First-principles data

* In5As3Sb2 (I-4m2): GGA-PBEsol Hill shear modulus 23.20 GPa, Hill-averaged Young's modulus 60.21 GPa, C11 85.59 GPa, C12 24.80 GPa, C13 39.40 GPa, C33 68.57 GPa